Calculated properties

We ran PBEsol on Au8Ag3Ga2 (Cmmm) and found that its bulk modulus K is 121 GPa.